First-principles data

wurtzite AlN (P63mc), B on Al's site next to interstitial N, charge 0, spin 1/2, about Cs symmetry, nucleus: Al with 5 N at 1.92 to 2.07 Å, 2.07 Å from the atom with the most spin; DD-PBE0 on HSE06 geometries; aluminum-27 nuclear quadrupole coupling eQV_zz/h: 2.24 MHz; spin-up minus spin-down electron count in the atom's Voronoi cell: -0.003 electrons
iron monoaluminide (Pm-3m), under (112)[-1-11] shear, all other stress components relaxed; DFT (r2SCAN) (remark: not checked against measurements; a lower, probably false magnetic state was set aside; run without spin, though a magnetic state lies lower at the highest stress; in r2SCAN an instability sets in before the peak); γ$_{eng}$ at τ$_{peak}$: 25.6 %
gaseous Ti(OEt), name: ethoxotitanium; G0W0@ωB97X-D3(BJ)//ωB97X-D3(BJ) (remark: not checked against measurements; a ground state's spin is unsure); binding energy of occupied level 7, counted from the highest, with levels of like energy grouped: 15.8 eV; binding energy of occupied level 8, counted from the highest, with levels of like energy grouped: 19.9 eV; binding energy of occupied level 9, counted from the highest, with levels of like energy grouped: 23.6 eV; binding energy of occupied level 10, counted from the highest, with levels of like energy grouped: 29.5 eV
GeS$_2$ (amorphous), reaction Ge-S + HCl → Ge-Cl + H-S of one molecule with one Ge-S bond, in the product, at one 2.14 Å Ge–S bond picked for a low product, with the attacked Ge bonded to 3 S, and the leaving S to 2 Ge at 104° to the bond; r²SCAN+rVV10 (remark: a learned potential made the glass; the molecule splits at another bond first; the attacked bond doesn't fully break); leaving-group distance d(Ge–S_lg) at the attacked Ge: 2.34 Å; internuclear distance r between the attacked germanium and the chlorine of the attacking molecule: 2.13 Å; distance between the Cl of the molecule and the transferred H: 3.28 Å; S···H distance (leaving atom to transferred atom): 1.36 Å